{"formula": "ScPdBi", "sg": "No. 216", "case": "temperature: 300, grain: 50", "xc": "Boltzmann equation in PET-MAD, on a structure that the potential relaxed and DFT didn't", "orientationally averaged κph at T = 300 K from the BTE with MLIP force constants [W/(m K)]": 9.25, "MLIP-BTE lattice thermal conductivity κL in the best-conducting direction at 300 K [W/(m K)]": 9.25, "MLIP-BTE phonon thermal conductivity at 300 K, minimised over all directions [W/(m K)]": 9.25, "κL anisotropy (max/min) at 300 K from the phonon BTE with an ML potential": 1.00, "orientation-averaged phonon thermal conductivity at 300 K excluding phonon-isotope scattering (BTE with MLIP force constants) [W/(m K)]": 9.33, "phonon ⟨Γ/ω⟩ at 300 K (MLIP, BTE) [%]": 0.79}
{"formula": "CaLaCuHgO4", "sg": "No. 156", "case": "temperature: 300", "xc": "Boltzmann equation in PET-MAD, on a structure that the potential relaxed and DFT didn't", "orientationally averaged κph at T = 300 K from the BTE with MLIP force constants [W/(m K)]": 3.63, "orientation-averaged phonon thermal conductivity at 300 K excluding phonon-isotope scattering (BTE with MLIP force constants) [W/(m K)]": 3.65, "phonon ⟨Γ/ω⟩ at 300 K (MLIP, BTE) [%]": 3.02, "ratio of coherences' conductivity κC to total lattice thermal conductivity at 300 K (Boltzmann equation, machine-learned force field) [%]": 3.35, "relative weight of the four-phonon channel in the scattering of phonons that carry heat, from MLIP-based Boltzmann transport at 300 K [%]": 10.2, "κ-weighted median phonon MFP (MLIP, BTE, 300 K) [nm]": 40.7}
{"formula": "Li12N2Cl3F3", "sg": "Ia-3d", "case": "temperature: 300", "xc": "Boltzmann equation in PET-MAD, on a structure that the potential relaxed and DFT didn't", "orientationally averaged κph at T = 300 K from the BTE with MLIP force constants [W/(m K)]": 1.58, "MLIP-BTE lattice thermal conductivity κL in the best-conducting direction at 300 K [W/(m K)]": 1.58, "MLIP-BTE phonon thermal conductivity at 300 K, minimised over all directions [W/(m K)]": 1.58, "κL anisotropy (max/min) at 300 K from the phonon BTE with an ML potential": 1.00, "orientation-averaged phonon thermal conductivity at 300 K excluding phonon-isotope scattering (BTE with MLIP force constants) [W/(m K)]": 1.58, "phonon ⟨Γ/ω⟩ at 300 K (MLIP, BTE) [%]": 6.34}
{"formula": "Li3Ti4Ir4CuSi4", "sg": "No. 215", "case": "temperature: 300", "xc": "Boltzmann equation in PET-OMat, on a structure that the potential relaxed and DFT didn't", "orientationally averaged κph at T = 300 K from the BTE with MLIP force constants [W/(m K)]": 5.79, "MLIP-BTE lattice thermal conductivity κL in the best-conducting direction at 300 K [W/(m K)]": 5.79, "MLIP-BTE phonon thermal conductivity at 300 K, minimised over all directions [W/(m K)]": 5.79, "κL anisotropy (max/min) at 300 K from the phonon BTE with an ML potential": 1.00, "orientation-averaged phonon thermal conductivity at 300 K excluding phonon-isotope scattering (BTE with MLIP force constants) [W/(m K)]": 5.97, "phonon ⟨Γ/ω⟩ at 300 K (MLIP, BTE) [%]": 1.00}
{"formula": "ordered Sn0.5Ge0.5Te", "sg": "No. 160", "case": "temperature: 300", "xc": "Boltzmann equation in PET-MAD, on a structure that the potential relaxed and DFT didn't", "orientationally averaged κph at T = 300 K from the BTE with MLIP force constants [W/(m K)]": 1.45, "MLIP-BTE lattice thermal conductivity κL in the best-conducting direction at 300 K [W/(m K)]": 1.65, "MLIP-BTE phonon thermal conductivity at 300 K, minimised over all directions [W/(m K)]": 1.03, "κL anisotropy (max/min) at 300 K from the phonon BTE with an ML potential": 1.60, "orientation-averaged phonon thermal conductivity at 300 K excluding phonon-isotope scattering (BTE with MLIP force constants) [W/(m K)]": 1.46, "phonon ⟨Γ/ω⟩ at 300 K (MLIP, BTE) [%]": 2.50}
{"formula": "Tl2Cu2Mo9Te11", "sg": "No. 15", "case": "temperature: 300", "xc": "Boltzmann equation in PET-MAD, on a structure that the potential relaxed and DFT didn't", "orientationally averaged κph at T = 300 K from the BTE with MLIP force constants [W/(m K)]": 0.69, "MLIP-BTE lattice thermal conductivity κL in the best-conducting direction at 300 K [W/(m K)]": 0.82, "MLIP-BTE phonon thermal conductivity at 300 K, minimised over all directions [W/(m K)]": 0.57, "κL anisotropy (max/min) at 300 K from the phonon BTE with an ML potential": 1.44, "orientation-averaged phonon thermal conductivity at 300 K excluding phonon-isotope scattering (BTE with MLIP force constants) [W/(m K)]": 0.69, "phonon ⟨Γ/ω⟩ at 300 K (MLIP, BTE) [%]": 2.23}
{"formula": "Rh3SbS6", "sg": "No. 163", "case": "temperature: 300", "xc": "Boltzmann equation in PET-MAD, on a structure that the potential relaxed and DFT didn't", "orientationally averaged κph at T = 300 K from the BTE with MLIP force constants [W/(m K)]": 4.91, "MLIP-BTE lattice thermal conductivity κL in the best-conducting direction at 300 K [W/(m K)]": 6.55, "MLIP-BTE phonon thermal conductivity at 300 K, minimised over all directions [W/(m K)]": 1.62, "κL anisotropy (max/min) at 300 K from the phonon BTE with an ML potential": 4.04, "orientation-averaged phonon thermal conductivity at 300 K excluding phonon-isotope scattering (BTE with MLIP force constants) [W/(m K)]": 4.93, "phonon ⟨Γ/ω⟩ at 300 K (MLIP, BTE) [%]": 1.30}
{"formula": "BaMgPt2O6", "sg": "No. 162", "case": "temperature: 300", "xc": "Boltzmann equation in PET-MAD, on a structure that the potential relaxed and DFT didn't", "orientationally averaged κph at T = 300 K from the BTE with MLIP force constants [W/(m K)]": 6.74, "MLIP-BTE lattice thermal conductivity κL in the best-conducting direction at 300 K [W/(m K)]": 9.27, "MLIP-BTE phonon thermal conductivity at 300 K, minimised over all directions [W/(m K)]": 1.70, "κL anisotropy (max/min) at 300 K from the phonon BTE with an ML potential": 5.46, "orientation-averaged phonon thermal conductivity at 300 K excluding phonon-isotope scattering (BTE with MLIP force constants) [W/(m K)]": 6.93, "phonon ⟨Γ/ω⟩ at 300 K (MLIP, BTE) [%]": 1.54}
{"formula": "TlCu2TaTe4", "sg": "No. 5", "case": "temperature: 300", "xc": "Boltzmann equation in PET-MAD, on a structure that the potential relaxed and DFT didn't", "orientationally averaged κph at T = 300 K from the BTE with MLIP force constants [W/(m K)]": 0.20, "MLIP-BTE lattice thermal conductivity κL in the best-conducting direction at 300 K [W/(m K)]": 0.31, "MLIP-BTE phonon thermal conductivity at 300 K, minimised over all directions [W/(m K)]": 0.11, "κL anisotropy (max/min) at 300 K from the phonon BTE with an ML potential": 2.80, "orientation-averaged phonon thermal conductivity at 300 K excluding phonon-isotope scattering (BTE with MLIP force constants) [W/(m K)]": 0.20, "phonon ⟨Γ/ω⟩ at 300 K (MLIP, BTE) [%]": 7.39}
{"formula": "NaCuO2", "sg": "No. 12", "case": "temperature: 300", "xc": "Boltzmann equation in PET-MAD, on a structure that the potential relaxed and DFT didn't", "orientationally averaged κph at T = 300 K from the BTE with MLIP force constants [W/(m K)]": 16.81, "MLIP-BTE lattice thermal conductivity κL in the best-conducting direction at 300 K [W/(m K)]": 34.92, "MLIP-BTE phonon thermal conductivity at 300 K, minimised over all directions [W/(m K)]": 5.81, "κL anisotropy (max/min) at 300 K from the phonon BTE with an ML potential": 6.00, "orientation-averaged phonon thermal conductivity at 300 K excluding phonon-isotope scattering (BTE with MLIP force constants) [W/(m K)]": 16.94, "phonon ⟨Γ/ω⟩ at 300 K (MLIP, BTE) [%]": 2.05}
{"formula": "defect chalcopyrite CdAl2Te4", "sg": "No. 82", "case": "temperature: 300", "xc": "Boltzmann equation in PET-MAD, on a structure that the potential relaxed and DFT didn't", "orientationally averaged κph at T = 300 K from the BTE with MLIP force constants [W/(m K)]": 3.76, "MLIP-BTE lattice thermal conductivity κL in the best-conducting direction at 300 K [W/(m K)]": 4.07, "MLIP-BTE phonon thermal conductivity at 300 K, minimised over all directions [W/(m K)]": 3.61, "κL anisotropy (max/min) at 300 K from the phonon BTE with an ML potential": 1.13, "orientation-averaged phonon thermal conductivity at 300 K excluding phonon-isotope scattering (BTE with MLIP force constants) [W/(m K)]": 3.83, "phonon ⟨Γ/ω⟩ at 300 K (MLIP, BTE) [%]": 0.90}
{"formula": "Sm3O3(PO4)", "sg": "No. 12", "case": "temperature: 300", "xc": "Boltzmann equation in PET-OMat, on a structure that the potential relaxed and DFT didn't", "orientationally averaged κph at T = 300 K from the BTE with MLIP force constants [W/(m K)]": 2.37, "MLIP-BTE lattice thermal conductivity κL in the best-conducting direction at 300 K [W/(m K)]": 2.75, "MLIP-BTE phonon thermal conductivity at 300 K, minimised over all directions [W/(m K)]": 1.70, "κL anisotropy (max/min) at 300 K from the phonon BTE with an ML potential": 1.62, "orientation-averaged phonon thermal conductivity at 300 K excluding phonon-isotope scattering (BTE with MLIP force constants) [W/(m K)]": 2.38, "phonon ⟨Γ/ω⟩ at 300 K (MLIP, BTE) [%]": 1.89}
{"formula": "La2Hf2O7", "sg": "No. 227", "case": "temperature: 300", "xc": "Boltzmann equation in PET-MAD, on a structure that the potential relaxed and DFT didn't", "orientationally averaged κph at T = 300 K from the BTE with MLIP force constants [W/(m K)]": 2.61, "MLIP-BTE lattice thermal conductivity κL in the best-conducting direction at 300 K [W/(m K)]": 2.61, "MLIP-BTE phonon thermal conductivity at 300 K, minimised over all directions [W/(m K)]": 2.61, "κL anisotropy (max/min) at 300 K from the phonon BTE with an ML potential": 1.00, "orientation-averaged phonon thermal conductivity at 300 K excluding phonon-isotope scattering (BTE with MLIP force constants) [W/(m K)]": 2.61, "phonon ⟨Γ/ω⟩ at 300 K (MLIP, BTE) [%]": 4.46}
{"formula": "NiPd3O8", "sg": "No. 12", "case": "temperature: 300", "xc": "Boltzmann equation in PET-MAD, on a structure that the potential relaxed and DFT didn't", "orientationally averaged κph at T = 300 K from the BTE with MLIP force constants [W/(m K)]": 27.74, "MLIP-BTE lattice thermal conductivity κL in the best-conducting direction at 300 K [W/(m K)]": 35.29, "MLIP-BTE phonon thermal conductivity at 300 K, minimised over all directions [W/(m K)]": 21.93, "κL anisotropy (max/min) at 300 K from the phonon BTE with an ML potential": 1.61, "orientation-averaged phonon thermal conductivity at 300 K excluding phonon-isotope scattering (BTE with MLIP force constants) [W/(m K)]": 28.68, "phonon ⟨Γ/ω⟩ at 300 K (MLIP, BTE) [%]": 0.70}
{"formula": "AlGeTaO6", "sg": "P42nm", "case": "temperature: 300", "xc": "Boltzmann equation in PET-MAD, on a structure that the potential relaxed and DFT didn't", "orientationally averaged κph at T = 300 K from the BTE with MLIP force constants [W/(m K)]": 12.06, "MLIP-BTE lattice thermal conductivity κL in the best-conducting direction at 300 K [W/(m K)]": 12.78, "MLIP-BTE phonon thermal conductivity at 300 K, minimised over all directions [W/(m K)]": 10.62, "κL anisotropy (max/min) at 300 K from the phonon BTE with an ML potential": 1.20, "orientation-averaged phonon thermal conductivity at 300 K excluding phonon-isotope scattering (BTE with MLIP force constants) [W/(m K)]": 12.13, "phonon ⟨Γ/ω⟩ at 300 K (MLIP, BTE) [%]": 1.46}
{"formula": "CaSc2S4", "sg": "P2/m", "case": "temperature: 300, grain: 20", "xc": "Boltzmann equation in PET-MAD, on a structure that the potential relaxed and DFT didn't", "orientationally averaged κph at T = 300 K from the BTE with MLIP force constants [W/(m K)]": 6.75, "MLIP-BTE lattice thermal conductivity κL in the best-conducting direction at 300 K [W/(m K)]": 8.63, "MLIP-BTE phonon thermal conductivity at 300 K, minimised over all directions [W/(m K)]": 4.27, "κL anisotropy (max/min) at 300 K from the phonon BTE with an ML potential": 2.02, "orientation-averaged phonon thermal conductivity at 300 K excluding phonon-isotope scattering (BTE with MLIP force constants) [W/(m K)]": 6.82, "phonon ⟨Γ/ω⟩ at 300 K (MLIP, BTE) [%]": 1.11}
{"formula": "ordered Hg0.5Cd0.5S", "sg": "No. 115", "case": "temperature: 300, grain: 50", "xc": "Boltzmann equation in PET-MAD, on a structure that the potential relaxed and DFT didn't", "orientationally averaged κph at T = 300 K from the BTE with MLIP force constants [W/(m K)]": 0.89, "MLIP-BTE lattice thermal conductivity κL in the best-conducting direction at 300 K [W/(m K)]": 1.01, "MLIP-BTE phonon thermal conductivity at 300 K, minimised over all directions [W/(m K)]": 0.66, "κL anisotropy (max/min) at 300 K from the phonon BTE with an ML potential": 1.53, "orientation-averaged phonon thermal conductivity at 300 K excluding phonon-isotope scattering (BTE with MLIP force constants) [W/(m K)]": 0.90, "phonon ⟨Γ/ω⟩ at 300 K (MLIP, BTE) [%]": 7.31}
{"formula": "CsLuMg2Se4", "sg": "No. 164", "case": "temperature: 300", "xc": "Boltzmann equation in PET-MAD, on a structure that the potential relaxed and DFT didn't", "orientationally averaged κph at T = 300 K from the BTE with MLIP force constants [W/(m K)]": 4.15, "MLIP-BTE lattice thermal conductivity κL in the best-conducting direction at 300 K [W/(m K)]": 5.21, "MLIP-BTE phonon thermal conductivity at 300 K, minimised over all directions [W/(m K)]": 2.03, "κL anisotropy (max/min) at 300 K from the phonon BTE with an ML potential": 2.57, "orientation-averaged phonon thermal conductivity at 300 K excluding phonon-isotope scattering (BTE with MLIP force constants) [W/(m K)]": 4.30, "phonon ⟨Γ/ω⟩ at 300 K (MLIP, BTE) [%]": 1.30}
{"formula": "ordered Mg0.5Zn0.5S", "sg": "No. 122", "case": "temperature: 300", "xc": "Boltzmann equation in PET-MAD, on a structure that the potential relaxed and DFT didn't", "orientationally averaged κph at T = 300 K from the BTE with MLIP force constants [W/(m K)]": 16.92, "MLIP-BTE lattice thermal conductivity κL in the best-conducting direction at 300 K [W/(m K)]": 16.97, "MLIP-BTE phonon thermal conductivity at 300 K, minimised over all directions [W/(m K)]": 16.81, "κL anisotropy (max/min) at 300 K from the phonon BTE with an ML potential": 1.01, "orientation-averaged phonon thermal conductivity at 300 K excluding phonon-isotope scattering (BTE with MLIP force constants) [W/(m K)]": 17.58, "phonon ⟨Γ/ω⟩ at 300 K (MLIP, BTE) [%]": 0.86}
{"formula": "BaSr2As2O8", "sg": "No. 148", "case": "temperature: 300", "xc": "Boltzmann equation in PET-MAD, on a structure that the potential relaxed and DFT didn't", "orientationally averaged κph at T = 300 K from the BTE with MLIP force constants [W/(m K)]": 1.96, "MLIP-BTE lattice thermal conductivity κL in the best-conducting direction at 300 K [W/(m K)]": 2.50, "MLIP-BTE phonon thermal conductivity at 300 K, minimised over all directions [W/(m K)]": 1.69, "κL anisotropy (max/min) at 300 K from the phonon BTE with an ML potential": 1.49, "orientation-averaged phonon thermal conductivity at 300 K excluding phonon-isotope scattering (BTE with MLIP force constants) [W/(m K)]": 1.96, "phonon ⟨Γ/ω⟩ at 300 K (MLIP, BTE) [%]": 3.34}
{"formula": "PbP2N4", "sg": "No. 33", "case": "temperature: 300", "xc": "Boltzmann equation in PET-MAD, on a structure that the potential relaxed and DFT didn't", "orientationally averaged κph at T = 300 K from the BTE with MLIP force constants [W/(m K)]": 5.31, "MLIP-BTE lattice thermal conductivity κL in the best-conducting direction at 300 K [W/(m K)]": 5.86, "MLIP-BTE phonon thermal conductivity at 300 K, minimised over all directions [W/(m K)]": 5.02, "κL anisotropy (max/min) at 300 K from the phonon BTE with an ML potential": 1.17, "orientation-averaged phonon thermal conductivity at 300 K excluding phonon-isotope scattering (BTE with MLIP force constants) [W/(m K)]": 5.32, "phonon ⟨Γ/ω⟩ at 300 K (MLIP, BTE) [%]": 1.07}
{"formula": "La2CO5", "sg": "Cmcm", "case": "temperature: 300", "xc": "Boltzmann equation in PET-MAD, on a structure that the potential relaxed and DFT didn't", "orientationally averaged κph at T = 300 K from the BTE with MLIP force constants [W/(m K)]": 3.36, "MLIP-BTE lattice thermal conductivity κL in the best-conducting direction at 300 K [W/(m K)]": 3.74, "MLIP-BTE phonon thermal conductivity at 300 K, minimised over all directions [W/(m K)]": 3.11, "κL anisotropy (max/min) at 300 K from the phonon BTE with an ML potential": 1.20, "orientation-averaged phonon thermal conductivity at 300 K excluding phonon-isotope scattering (BTE with MLIP force constants) [W/(m K)]": 3.37, "phonon ⟨Γ/ω⟩ at 300 K (MLIP, BTE) [%]": 5.08}
{"formula": "anatase-type SnO2", "sg": "I41/amd", "case": "temperature: 300", "measured": "SnO2 (P42/mnm): thermal conductivity 30.3 W/(m K) (ceramic, 311 K, 98% SnO2, bulk density 6.62 g/cm3)", "xc": "Boltzmann equation in PET-MAD, on a structure that the potential relaxed and DFT didn't", "orientationally averaged κph at T = 300 K from the BTE with MLIP force constants [W/(m K)]": 23.12, "MLIP-BTE lattice thermal conductivity κL in the best-conducting direction at 300 K [W/(m K)]": 24.99, "MLIP-BTE phonon thermal conductivity at 300 K, minimised over all directions [W/(m K)]": 19.38, "κL anisotropy (max/min) at 300 K from the phonon BTE with an ML potential": 1.29, "orientation-averaged phonon thermal conductivity at 300 K excluding phonon-isotope scattering (BTE with MLIP force constants) [W/(m K)]": 23.75, "phonon ⟨Γ/ω⟩ at 300 K (MLIP, BTE) [%]": 1.04}
{"formula": "LaAl7O12", "sg": "No. 148", "case": "temperature: 300", "xc": "Boltzmann equation in PET-MAD, on a structure that the potential relaxed and DFT didn't", "orientationally averaged κph at T = 300 K from the BTE with MLIP force constants [W/(m K)]": 6.44, "MLIP-BTE lattice thermal conductivity κL in the best-conducting direction at 300 K [W/(m K)]": 7.38, "MLIP-BTE phonon thermal conductivity at 300 K, minimised over all directions [W/(m K)]": 5.97, "κL anisotropy (max/min) at 300 K from the phonon BTE with an ML potential": 1.24, "orientation-averaged phonon thermal conductivity at 300 K excluding phonon-isotope scattering (BTE with MLIP force constants) [W/(m K)]": 6.44, "phonon ⟨Γ/ω⟩ at 300 K (MLIP, BTE) [%]": 1.41}